First-principles data

| Crystal | Symmetry | Method | Formation energy [eV per atom] |
|---|---|---|---|
| As3Cs2PRu4 | Amm2 | r²SCAN | -0.57 |